r2SCAN gives the pair formed by an off-center S_Al substitutional defect and an interstitial O atom in cubic Al (aluminum) (Fm-3m) (supercell of 108 sites, pair distance 2.94 Å, 1 shared host neighbour, O with 4 and S with 3 neighbouring Al) a V_rel(pair) − ΣV_rel(isolated defects) of 0.4 Å^3, a greatest distance moved by a host atom of 0.20 angstrom, a q_Bader(O) of -1.85 e, a minimum O-Al distance of 1.87 angstrom, a q_Bader(S) of -1.75 e and a minimum S-Al distance of 2.37 angstrom.
r2SCAN gives the Al_Cu-O_i pair in cubic Cu (copper) (Fm-3m) (pair at 1.73 Å in a cell of 108 lattice sites, no bridging host atoms, 3 Cu in the first shell of O) a V_rel(pair) − ΣV_rel(isolated defects) of 1.6 Å^3, a greatest distance moved by a host atom of 0.29 angstrom, a q_Bader(Al) of 1.98 e, a minimum Al-Cu distance of 2.38 angstrom, an Al off-site displacement of 0.30 angstrom and a q_Bader(O) of -1.30 e.